DFT results

atomic H/Re(0001), clean surface (coverage 0.95 per nm²) was studied in RPBE, where its shortest bond from adsorbate H to surface Re equals 1.95 Å.